## Fe2Co2Ni3Au5 (space group Cm)
BEEF-vdW results
remark: doubtful: it includes the strain energy of another functional's geometry
energy relative to the composition-weighted average of FeCoNi4 and FeCoAu4 in their Amm2 forms: 54.30 meV atom⁻¹

## FeCoNiAu3 (space group Pm)
MACE-MPA-0 (machine-learned potential) results
energy relative to the composition-weighted average of FeCoNi4 and FeCoAu4 in their Amm2 forms: 37.19 meV atom⁻¹